Simulation summary

With r2SCAN, we obtain for Sc6FeTe2 (space group P-62m) a bulk modulus of 71 GPa.
With PBE, we obtain for Y2Ni2In (space group Cmmm) a bulk modulus of 78 GPa.
With r2SCAN, we obtain for InIr3S6 (space group R3) a bulk modulus of 143 GPa.
Calculations on K2MnBr6 (space group Fm-3m) with r2SCAN+rVV10 yield a bulk modulus of 20 GPa.
Calculations on Ti4SnB2Te (space group P-6m2) (no spin) with r2SCAN yield a bulk modulus of 124 GPa.
Calculations on PaAl2 (space group P6_3/mmc) with r2SCAN yield a bulk modulus of 100 GPa.
Calculations on calcium titanium silicate (CaTiSiO5) (space group Cmme) with r2SCAN yield a bulk modulus of 107 GPa. Experimentally, CaTiSiO5 (titanite A2/a, C2/c) has a bulk modulus of 131.4 GPa (isothermal, high-pressure A2/a phase, fit to data above 3.6 GPa, K' fixed at 4, high-pressure X-ray diffraction).
With PBE, we obtain for TiBeSi (space group P6_3/mmc) a bulk modulus of 136 GPa.